Simulation summary

| Compound | Space group | Case | Theory | Remark | Result |
|---|---|---|---|---|---|
| Nb4N3 | #139 | substitutional Bi on the N site, energetically preferred site among the inequivalent ones | r²SCAN | not checked against measurements | solution energy of Bi relative to bulk Bi and N2 11.20 eV |
| reaction Ni(iPr-amd)2* → Ni(CH3CH(CH3)NC(CH2)NCH(CH3)CH3)(iPr-amd)* + H* on Ni/Si-terminated NiSi(111) precovered with 7.8 Ni per nm² | - | 1.54 nm² cell, iPr-amd: N,N'-diisopropylacetamidinate | r²SCAN+rVV10//rev-vdW-DF2 | the same calculation in rev-vdW-DF2 missed its lab check on clean surfaces' barriers; the surface itself rearranges; close to its periodic image, so may depend on the cell's size; the clean surface was searched harder than the layer; it binds differently on the clean surface | transition-state energy relative to that on the clean surface, both referenced to the gas phase -1.16 eV |
| V_O–F complex near the Al2O3/GaN(0001) interface | - | GaN(0001)/a-Al2O3, Ga face, interface 1, distance 4.8 Å into a-Al2O3 | r²SCAN | one site in one model; a lower state of another sort isn't counted; a lower structure may be missing; not checked against measurements | E_bind(F) (relative to the isolated atom, ε_F at the VBM of GaN, positive if exothermic) 5.63 eV; BE w.r.t. free F atom (positive = bound, midgap E_F in GaN) 6.82 eV |
| monoclinic HfO2(010) sandwiched between Mo(110) electrodes with 5.6 additional O atoms/nm² | - | Mo atom (bonded to 1 O at 2.03 Å, 8 Mo at 2.51 to 3.23 Å and 1 Y at 3.56 Å; bonded to the added Y; in the electrode's outer plane) at Y on Hf's site (3.0 Å into the monoclinic HfO2(010) from the electrode's outer plane) in a stack | LAK ΔSCF on r²SCAN geometries | atoms' shifts narrowly missed their lab check; one small model of the interface; atoms move off their sites | change in the same atom's Mo 3d binding energy on introducing the defect -0.12 eV |
| adsorbed 3-atom Mg cluster on hydroxylated monoclinic-phase HfO2(-111) carrying 2.3 terminal and 2.3 bridging OH per nm² | - | lowest-energy structure found, unreacted with the surface | rev-vdW-DF2 | the same calculation in r2SCAN+rVV10 missed its lab check | energy gain per atom on clustering of isolated adatoms (positive if clustering is favourable) 0.21 eV; excess energy per atom relative to the bulk metal 0.59 eV; average binding energy per atom of the supported cluster, free-atom reference (positive = bound) 0.78 eV |
| carbon at an interstitial site near the interface of nitrided SiO2 with the polar basal faces of 4H-SiC | - | 5.9 Å into the 4H-SiC from interface 1, the Si face, (0001), of 4H-SiC against nitrided SiO2, bonded to 1 C + 2 Si at charge +2, bonded to 1 C + 3 Si at charge -2 | HSE06 | one site in one model; this method missed its lab check; includes rebonding | optical charge-transition level from charge +1 to 0, relative to the 4H-SiC VBM 2.18 eV; lattice relaxation energy following the vertical +1 → 0 transition 0.55 eV; optical charge-transition level from charge 0 to +1, relative to the 4H-SiC VBM 1.13 eV; lattice relaxation energy following the vertical 0 → +1 transition 0.51 eV; configuration-coordinate difference ΔQ between the +1 and 0 charge states 5.3 amu^½ Å |
| 6-atom Nb cluster on CH3-terminated Si(111), with one CH3 per top-layer Si atom | - | lowest-energy structure found, unreacted with the surface | GGA-PBEsol | the same calculation in r2SCAN+rVV10 missed its lab check; an atom lies within the surface; may include a change of the surface itself; includes the cost of raising sunken adatoms to the surface; rests on an intact structure that is metastable against reacting with the surface | energy gain per atom on clustering of isolated adatoms (positive if clustering is favourable) 0.58 eV; ΔE for detaching one adatom to infinite separation on the surface 1.77 eV |
| a-In-Zn-O (cation ratio In:Zn = 1:1) | - | In atom (bonded to 6 O; 3.80 Å from the defect) at interstitial H (charge -1; as H on metal; nearest metals Zn at 1.6 Å, In at 1.9 Å, Zn at 2.2 Å, In at 3.2 Å and In at 3.2 Å) | LAK on r²SCAN geometries | such values missed their lab check, which had only other elements; a learned potential made the glass; usually not the lowest form at this charge | ¹¹⁵In quadrupolar coupling constant C_Q -71 MHz |
| Al3Ir | P63/mmc | free-standing 0.95 nm diameter [2-1-10] nanowire, 20 atoms per repeat, as Al15Ir5, 300 K, current along the wire | RPBE on rescaled r²SCAN geometries | not checked against measurements | ballistic Landauer conductance 4.29 G₀; ballistic conductance normalised to cross-sectional area 0.454 ×10¹⁵ S/m²; (G_bal/A)/(G_bal/A)_bulk 1.75; σ/σ_bulk (same constant τ) 1.07 |
| bare wurtzite ZnO(10-10) | - | etch step *ZnCl + HCl(g) → *ZnCl-Cl + H (on 1 O), where Cl is shared with Zn (HCl splitting its H-Cl bond; once the site has reacted with 1 HCl), 1.34 nm² cell | r²SCAN+rVV10 | not checked against measurements | ΔE_rxn from isolated reactants to product -2.04 eV |
| Re cluster with 6 atoms on θ-TaN(0001), the next N sites being fully occupied by NH | - | lowest-energy structure lying parallel to the surface | GGA-PBEsol | a lower flat form between the capping groups may have been missed; an idealized termination | minimum intra-cluster Re-Re bond length 2.17 Å; shortest interatomic distance to H in the surface 2.26 Å; q_B(cluster) -0.13 e; Hirshfeld-partitioned net spin moment on the supported cluster 0.8 μ_B; cluster–support adhesion energy, E_adh (gas-phase cluster fixed in the adsorbed geometry as reference, positive for binding) 1.30 eV |
| Si substituting for Al at the IrAl(110)/Ta-terminated WC-type TaN(0001) coincidence interface | - | one solute per 1.14 nm² of interface, lattice-matched at 9:16 surface cells with a 5.9° twist, mismatch strain of -0.4% and -4.2% taken up by TaN | RPBE | not checked against measurements; an idealized interface, with no sites tried inside the TaN | segregation energy at the most stable site, relative to a substitutional site in bulk IrAl (negative = favorable segregation) -0.92 eV |
| HfO2/SiO2 on Si0.5Ge0.5(001) strained to Si | - | mean line of the regular O atoms inside the amorphous SiO2 on the channel's upper face in a stack | HSE06 ΔSCF | one small model of the interface; the alloy is an ordered stand-in | O 1s core-level energy below the Si0.5Ge0.5 valence band maximum, with one-point calibration to experiment 532.53 eV |
| reaction SiH2(SiH3)-SiH3 + F⁻ (Si-Si cleavage, aqueous, Si cluster model) | - | extra explicit waters: 2, etchant: 1 M, mechanism: associative | LC-ωPBE-D3(BJ)/SMD//B3LYP-D4 | this method missed its lab check | G(reactant complex) − G(separated reactants) at 25 °C 32.4 kJ/mol; ΔG of TS1 for Si-F bond formation at 25 °C with respect to the separate reactants 56.2 kJ/mol; Gibbs energy change from the separated reactants to the first intermediate (adduct) at 25 °C 49.5 kJ/mol; G(INT2) − G(separated reactants) at 25 °C (bond broken, new group on the center) 102.9 kJ/mol; ΔG(25 °C) for separated reactants → TS3 (H transfer accompanying Si–O formation) 101.0 kJ/mol; Gibbs free energy change from the separated reactants to the product complex at 25 °C -25.2 kJ/mol |
| CuAu-I ordered InGaAs2 | #115 | defect pair of substitutional S on the As site and an As vacancy, alternating In and Ga (001) planes (real alloy largely random), charge state 0 | r²SCAN | such values missed their lab check; one k-point can split like atoms by about 0.3 eV | initial-state chemical shift of the arsenic 3d binding energy for one atom 5.4 Å from the centre of the defect, referenced to the perfect lattice 0.06 eV; initial-state chemical shift of the arsenic 3d binding energy for one atom 5.7 Å from the centre of the defect, referenced to the perfect lattice -0.02 eV |
| Ge3N4 | P63/m | β-Si3N4-type structure, in tension along [2-1-10], other stresses relaxed | r²SCAN | - | lateral strain in the [0001] direction at 1% elongation -0.1 %; lateral strain in the [0001] direction at 2.5% elongation -0.3 %; lateral strain in the [0001] direction at 5% elongation -0.5 %; lateral strain in the [0001] direction at 7.5% elongation -0.7 %; lateral strain in the [0001] direction at 10% elongation -0.9 %; lateral strain in the [0001] direction at 12.5% elongation -1.0 % |
| bare GaAs(110) | - | O atom (bonded to C and Si, and to Ga of the surface; one of 2 alike) of intact adsorbed Si(OEt)4, coverage 0.74 per nm² | r²SCAN on r²SCAN+rVV10 geometries | - | initial-state Bader charge of O (no core hole) -1.38 e; final-state partial charge on O from Bader analysis, including the charge of the core hole -0.82 e; ΔN_Bader of the adsorbate (core-hole state minus ground state, overestimates charge transfer) 0.18; spread of initial-state O 1s binding-energy shifts over like sites (maximum minus minimum) 0.06 eV |
| a-SiO2 (4.1 OH/nm²) | - | band of the O-H stretch of hydrogen-bonded OH bonded to Si (one mode per cell) at the reacting site after the step O-H* + (O)2Hf(NEtMe)2* → (O)3Hf(NEtMe)* + HNEtMe (earlier: Hf(NEtMe)4 binds at O-H and loses NEtMe as HNEtMe, then the grafted group loses NEtMe as HNEtMe to another O-H), 1.5 nm² surface cell | GGA-PBEsol | such values missed their lab check in r2SCAN+rVV10; one small patch, and a learned potential made the glass; the product may have lower forms | band position (harmonic approximation) 3378 cm^-1 |
| SiH4* → SiH3* + H* step on Si-terminated NiSi2(111) at a PF3 precoverage of 1.7 nm⁻² | - | supercell area of 1.15 nm² | harmonic transition-state theory on RPBE//rev-vdW-DF2 | - | base-10 logarithm of the reaction probability per incident gas molecule at 300 °C, if not blocked by the layer -10.3 |
| amorphous In-Ga-Zn oxide (In:Ga:Zn = 1:3:6) | - | O atom (neighbours Ga at 1.85 Å (which has 4 O), Zn at 1.97 Å (3 O), Zn at 2.04 Å (5 O), Zn at 2.21 Å (4 O); 2.92 Å from the defect) at an O vacancy (charge 0; the missing O was bonded to 1 Ga and 3 Zn; nearest metals Ga at 1.6 Å, Zn at 1.6 Å, Zn at 2.1 Å, Zn at 2.4 Å and Ga at 3.4 Å) | r²SCAN with half a core hole | such values missed their lab check; a learned potential made the glass | O K-edge XAS onset shift vs. the same atom in the defect-free structure -0.39 eV; E_centroid(with defect) − E_centroid(without defect) for the same atom's O K-edge absorption 0.12 eV |
| (-111) crystal plane of beta-phase ZrF4, as a surface | - | ligand transfer F* + In(CH3)3 → CH3* + InF(CH3)2, which hands CH3 to a top Zr atom (originally bonded to 6 F), 1.80 nm² supercell | r²SCAN+rVV10 | this method missed its lab check on barriers; a higher saddle may lie on the way; a lower path may exist; the barrier may be largely the molecule's release from another site; the saddle may be that of another motion | transition state energy with respect to the separated reactants -0.33 eV; transition-state energy relative to the adsorbed products 0.75 eV; E_a,overall (largest rise from any state to a later one, incl. desorption) 2.20 eV |
| short-circuited TiN(111)/Hf0.5Zr0.5O2(001)/TiN(111) capacitor with a polar Pca2_1 film and N-terminated electrodes | - | single-domain ordered-alloy slab with 8 cation planes, rock-salt-structured TiN strained to match it, abrupt contacts, P = 0 for cubic fluorite | r²SCAN+rVV10 | the same calculation in HSE06 missed its lab check; an electrode reconstructed | Φ_n (P pointing away from the interface) 2.75 eV; electron barrier height for polarization directed toward the interface 4.26 eV; Φ_p (P pointing away from the interface) 1.91 eV; hole Schottky barrier height with polarization pointing toward the interface 0.39 eV |
| a-In-Zn-O (cation ratio In:Zn = 1:2) | - | Zn atom (bonded to 4 O at 1.93 to 2.07 Å), quenched structure 5, no defects | LAK on r²SCAN geometries | such values missed their lab check; a learned potential made the glass | ⁶⁷Zn quadrupole coupling C_Q (eQV_zz/h) -16.5 MHz |
| PtSi (platinum monosilicide) | #62 | suspended (100)-oriented film, 1.68 nm in thickness,, 24 atomic layers, Si termination top and bottom, bulk-truncated d_12(Si–Pt) = 0.96 Å | r²SCAN | - | relaxed interlayer distance between layers 1 and 2 from the top 0.816 Å; relaxed interlayer distance between layers 2 and 3 from the top 0.214 Å; relaxed interlayer distance between layers 3 and 4 from the top 0.793 Å |
| transition state of the gas-phase ligand exchange Ta(N(CH3)2)5 + Si2H6 → TaH(N(CH3)2)4 + CH3N(CH3)SiH2SiH3 | - | via the spin-singlet route | ωB97X-D3(BJ) | - | r_Si–N (forming bond) 1.96 Å; MBO(Si···N) for the bond being formed 0.61 |
| GaN (gallium mononitride) | - | substitutional Cu on the Ga site, charge q = 0, 2S = 2, n_def = 1×10²⁰ cm⁻³ | HSE06 (partly with r²SCAN force constants) + T-matrix and Boltzmann transport | the same calculation in r2SCAN missed its lab check; leaves out scattering by the defect's spin or reorientation; rough, as its electronic state depends on the k-points | average rate of phonon scattering by defects at 1 THz 0.27 ns⁻¹; average rate of phonon scattering by defects at 1.5 THz 1.5 ns⁻¹; average rate of phonon scattering by defects at 2 THz 5.5 ns⁻¹; average rate of phonon scattering by defects at 3 THz 43 ns⁻¹; average rate of phonon scattering by defects at 4 THz 64 ns⁻¹; average rate of phonon scattering by defects at 6 THz 40 ns⁻¹ |
| bond scission of adsorbed CH3N(CH3)CH2CH2NCH that gives CH3N(CH3)CH2CH2N* and CH* on the Al-terminated (10-11) surface of Ni2Al3 | - | - | rev-vdW-DF2 | - | d(C–N) at the transition state for the bond being cleaved 2.20 Å; magnitude of the imaginary frequency at the transition state in the rigid-slab approximation 285 cm^-1; Q_ads^TS (Bader, net) -3.03 e; ZPE(TS) − ZPE(reactant state) -0.08 eV |
| H_i near the interfaces of ZrO2 with a SiO2 interlayer on Si(001) | - | interface 2 (first one between SiO2 and ZrO2), 2.1 Å into a-SiO2, bonded to 1 O (charge +1) or 1 Zr (charge -1) | HSE06 | one site in one model; this method missed its lab check | E(+1/-1) − E_V, with E_V of Si 0.52 eV; CTL (+1/-1) depth below the Si CBM 0.60 eV; thermodynamic charge-state transition energy (+1/-1) measured from the valence band top of amorphous SiO2 4.16 eV; depth of the (+1/-1) defect level below the conduction band edge of amorphous SiO2 3.32 eV; thermodynamic charge-state transition energy (+1/-1) measured from the valence band top of amorphous ZrO2 3.61 eV; depth of the (+1/-1) defect level below the conduction band edge of amorphous ZrO2 1.45 eV |
| freestanding Hf0.5Zr0.5O2 membrane with (101) faces and 12 cation layers, derived from the polar oIII polymorph (Pca2_1) | - | polarization along c, alternating Hf and Zr planes, 1 F⁻ adsorbed on the positive surface and as many O replaced by F on the negative surface per 37 Å² cell | r²SCAN+rVV10 | not checked against measurements; the bare film is only metastable | reaction energy ΔE_r of the bare film with HF, releasing H2O, per pair of charges placed on the faces (negative if exothermic) -4.825 eV; ΔIP vs. bare film (bulk VBM reference, mean of both surfaces) 0.50 eV |
| clean W(110) | - | surface W atom (bonded to 10 W, and to C of the adsorbate; 0.1 Å above the adsorbate-free surface's top heavy atom; one of 2 alike) beside the adsorbed product of the step Ni(CO)4 → Ni(CO)3* + CO*, surface coverage 0.88 nm⁻² | PBEsol ΔSCF on r²SCAN+rVV10 geometries | its lab check passed, but had no case like this; the product may have lower forms | E_B(W 4f7/2) (E_F = 0, calibrated to one experimental line) 31.29 eV; W 4f7/2 binding energy shift relative to the substrate peak -0.10 eV |
| SrO-terminated tetragonal SrTiO3(001), hydroxylated and reconstructed, with bridging OH (two Sr each) and lattice OH, and Br in place of 1.7 OH per nm² | - | 1.21 nm² supercell | rev-vdW-DF2//r²SCAN+rVV10 | - | ΔV_vac relative to the unmodified surface, referenced to the bulk-like potential in the slab interior 1.54 eV |
| polar orthorhombic (Pca21) Hf0.5Zr0.5O2 with Sr on 3.12% of the cation sites and compensating vacancies on 1.56% of the O sites | - | clamped to the polar phase's (001) plane at +3% biaxial strain, in its own lowest orientation, one quasi-random Zr16Hf15SrO63 cell | r²SCAN+rVV10 | not checked against measurements | pseudocubic lattice parameter, shortest axis 4.962 Å; b_pc (a_pc ≤ b_pc ≤ c_pc) 5.197 Å; maximum pseudocubic lattice parameter 5.420 Å |